SOGGA run on monoclinic Ga2La3Rh18Si10 [C2], large pair separation (remark: doubtful: it includes the strain energy of another functional's geometry) finished: pair interaction energy (negative = attractive) = 0.047 eV